Simulation summary

Pb3Se4Sn (P4/mmm) by hybrid DFT (HSE06) → volume 28.9 Å³/atom
CsVSe2 (C2/c), (001) surface, 10.6 Å film by hybrid DFT (HSE06) (remark: doubtful: the run may have ended in a false, metastable or unconverged electronic or spin state) → computed band gap 1.48 eV
cubic copper(I) nitride, point defect Mo_{Cu}, 1 in 24 by DFT (r2SCAN) → lattice constant a 3.809 Å, mean distance from the doped site to its 2 nearest neighbours 1.973 Å, change in volume per atom 1.560 %
Cr2Pt6B (Fm-3m), (111) surface, 18.4 Å film by DFT (r2SCAN) → work function 5.53 eV
Cs2CuBrCl6 (I4/mmm), (100) surface, 15.0 Å film by DFT (r2SCAN) → mean distance to the nearest neighbour 2.550 Å, distance between the film's outermost nuclei 14.42 Å, shortest distance between two atoms 2.182 Å
Mo3NbS2Se6 (Cm), point defect S_{Se}[0] (site 2 of 6), 24-atom cell by GFN1-xTB (tight binding) (remark: doubtful: it relaxed to a cell whose proportions differ from the given one's by over 8%) → density of states within about 0.4 eV of the Fermi level 0.382 states/eV per atom
ordered Cd0.2Hg0.4Zn0.4Te(100) surface (C2), 15.0 Å film by hybrid DFT (HSE06) → computed smallest direct gap 1.740 eV
ordered Ga1.5Al0.5NP (Amm2), point defect Ge_{Ga} (site 1 of 2), 1 in 18 by SCAN+rVV10 (remark: doubtful: it includes the strain energy of another functional's geometry) → substitution energy 1.07 eV
Se3SiTl2 (P-1), point defect Vac_{Se}[0] (site 1 of 3), 36-atom cell, from the pure elements by hybrid DFT (HSE06) (remark: doubtful: it includes the strain energy of another functional's geometry) → formation energy 2.04 eV
ordered MnPt5As0.5P0.5 (I4/mmm) by DFT (PBEsol) → Young's modulus (Hill average) 218.2 GPa, highest zone-centre vibration of the computed cell 318.8 cm⁻¹, Poisson's ratio (Hill average) 0.344, longitudinal speed of sound in a polycrystal 4.484 km/s, transverse speed of sound in a polycrystal 2.188 km/s, elastic Debye temperature 295.7 K
Ag2GeMnTe4 (I-42m) by DFT (PBEsol) → density of states within about 0.4 eV of the Fermi level 0.340 states/eV per atom, spin polarisation near the Fermi level 13.87 %, largest spin moment on one atom 3.955 μB
CrFeSb4(110) surface (P2/m), 11.1 Å film by r²SCAN+rVV10 (remark: doubtful: it includes the strain energy of another functional's geometry) → surface energy 0.83 J/m2
HPbOI (Pnma), (010) surface, 10.4 Å film by DFT (PBEsol) → ionization energy 5.40 eV
Mo2RhNi (Pmmm) by DFT (r2SCAN) → density of states within about 0.4 eV of the Fermi level 0.768 states/eV per atom
O4RhSb (P2_1/c) by r²SCAN+rVV10 → mean electron effective mass 0.96 m_e
Cu2HgGeSTe3 (Cm) by PET-MAD-S 1.6 (machine-learned potential) → lowest optical phonon at the zone centre (negative if imaginary) 32.11 cm⁻¹